We ran DFT-PBEsol on ordered Rb1.5Na0.5AuSb in No. 6 and found that its ρ_calc is 5.643 g/cm^3, its avg. NN distance rNN is 3.082 Å, its a-axis lattice constant is 6.334 Å, its unit-cell parameter b is 6.461 Å, its unit cell dimension c is 6.899 Å and its lattice angle β of the conventional cell is 107.1 degrees.
We ran HISS on CoFeReGe in No. 216 (remark: without LO-TO splitting) and found that its highest-frequency Γ mode without LO–TO splitting is 235 cm-1.